{"formula": "HCOO on the (111) surface of rhodium precovered with 3.0 PF3 species per nm²", "case": "periodic surface cell of 1.01 square nanometres", "xc": "rev-vdW-DF2", "minimum bond length from adsorbed-species oxygen to surface rhodium [Å]": 2.09, "internal O-C bond length of the adsorbate [Å]": 1.27, "internal C-H bond length of the adsorbate [Å]": 1.11}